Computed values

Task: estimate the r²SCAN+rVV10 result for amorphous B63C7N12H18 (ρ = 1.759 g/cm³) (remark: a learned potential made the glass).
Answer: c_v (harmonic, 100 K) 0.202 J/(g K), c_v (harmonic, 150 K) 0.413 J/(g K), c_v (harmonic, 200 K) 0.652 J/(g K), c_v (harmonic, 250 K) 0.892 J/(g K), c_v (harmonic, 300 K) 1.11 J/(g K) and c_v (harmonic, 400 K) 1.47 J/(g K)

Q: What does r²SCAN+rVV10 give for amorphous Ge20Te72Se8 (remark: a learned potential made the glass)?
A: The c_v (harmonic, 500 K) is 0.219 J/(g K) and the c_v (harmonic, 600 K) is 0.220 J/(g K).

Task: estimate the r²SCAN+rVV10 result for amorphous Si0.68B0.32O0.736N0.736 (remark: a learned potential made the glass).
Answer: c_v (harmonic, 500 K) 1.03 J/(g K) and c_v (harmonic, 600 K) 1.11 J/(g K)

Q: What does r²SCAN+rVV10 give for amorphous 85SiO2·15TiO2 (remark: a learned potential made the glass)?
A: The c_v (harmonic, 100 K) is 0.265 J/(g K), the c_v (harmonic, 150 K) is 0.410 J/(g K), the c_v (harmonic, 200 K) is 0.531 J/(g K), the c_v (harmonic, 250 K) is 0.633 J/(g K), the c_v (harmonic, 300 K) is 0.719 J/(g K) and the c_v (harmonic, 400 K) is 0.850 J/(g K).

Task: estimate the r²SCAN+rVV10 result for amorphous Si0.92La0.08O0.518N0.962 (remark: a learned potential made the glass).
Answer: c_v (harmonic, 100 K) 0.174 J/(g K), c_v (harmonic, 150 K) 0.303 J/(g K), c_v (harmonic, 200 K) 0.420 J/(g K), c_v (harmonic, 250 K) 0.523 J/(g K), c_v (harmonic, 300 K) 0.610 J/(g K) and c_v (harmonic, 400 K) 0.740 J/(g K)

Task: estimate the DFT-r2SCAN result for amorphous Fe65Ge35 (remark: a learned potential made the glass).
Answer: c_v (harmonic, 100 K) 0.243 J/(g K), c_v (harmonic, 150 K) 0.314 J/(g K), c_v (harmonic, 200 K) 0.348 J/(g K), c_v (harmonic, 250 K) 0.367 J/(g K), c_v (harmonic, 300 K) 0.377 J/(g K) and c_v (harmonic, 400 K) 0.389 J/(g K)

Q: What does r²SCAN+rVV10 give for amorphous 47.1Al2O3·52.9HfO2 (remark: a learned potential made the glass)?
A: The c_v (harmonic, 500 K) is 0.528 J/(g K) and the c_v (harmonic, 600 K) is 0.552 J/(g K).

Task: estimate the r²SCAN+rVV10 result for amorphous 61.5SiO2·26.8SrO·11.7Na2O (remark: a learned potential made the glass).
Answer: c_v (harmonic, 500 K) 0.790 J/(g K) and c_v (harmonic, 600 K) 0.829 J/(g K)

Task: estimate the r²SCAN+rVV10 result for amorphous Si65N25H10 (ρ = 2.243 g/cm³) (remark: a learned potential made the glass).
Answer: c_v (harmonic, 100 K) 0.257 J/(g K), c_v (harmonic, 150 K) 0.427 J/(g K), c_v (harmonic, 200 K) 0.565 J/(g K), c_v (harmonic, 250 K) 0.673 J/(g K), c_v (harmonic, 300 K) 0.756 J/(g K) and c_v (harmonic, 400 K) 0.870 J/(g K)

Q: What does r²SCAN+rVV10 give for amorphous 64.8TiO2·9.9Al2O3·19.8ZrO2·5.5SiO2 (remark: a learned potential made the glass)?
A: The c_v (harmonic, 100 K) is 0.219 J/(g K), the c_v (harmonic, 150 K) is 0.360 J/(g K), the c_v (harmonic, 200 K) is 0.475 J/(g K), the c_v (harmonic, 250 K) is 0.564 J/(g K), the c_v (harmonic, 300 K) is 0.631 J/(g K) and the c_v (harmonic, 400 K) is 0.720 J/(g K).

Q: What does DFT-r2SCAN give for amorphous Co55Zr18Sc5B22 (remark: a learned potential made the glass)?
A: The c_v (harmonic, 500 K) is 0.441 J/(g K) and the c_v (harmonic, 600 K) is 0.448 J/(g K).

Q: What does r²SCAN+rVV10 give for amorphous 89SiO2·11MgO (remark: a learned potential made the glass)?
A: The c_v (harmonic, 500 K) is 0.980 J/(g K) and the c_v (harmonic, 600 K) is 1.04 J/(g K).

Task: estimate the r²SCAN+rVV10 result for amorphous B0.63Al0.37O1.018N0.321 (remark: a learned potential made the glass).
Answer: c_v (harmonic, 500 K) 1.15 J/(g K) and c_v (harmonic, 600 K) 1.24 J/(g K)

Task: estimate the r²SCAN+rVV10 result for amorphous Al51Ta49 oxide (remark: a learned potential made the glass).
Answer: c_v (harmonic, 100 K) 0.145 J/(g K), c_v (harmonic, 150 K) 0.225 J/(g K), c_v (harmonic, 200 K) 0.292 J/(g K), c_v (harmonic, 250 K) 0.345 J/(g K), c_v (harmonic, 300 K) 0.386 J/(g K) and c_v (harmonic, 400 K) 0.442 J/(g K)

Task: estimate the r²SCAN+rVV10 result for amorphous 78.1SiO2·17.7ZrO2·4.2B2O3 (remark: a learned potential made the glass; the cells have voids).
Answer: c_v (harmonic, 500 K) 0.851 J/(g K) and c_v (harmonic, 600 K) 0.905 J/(g K)

Task: estimate the r²SCAN+rVV10 result for amorphous Sn8Se92 (remark: a learned potential made the glass).
Answer: c_v (harmonic, 500 K) 0.299 J/(g K) and c_v (harmonic, 600 K) 0.300 J/(g K)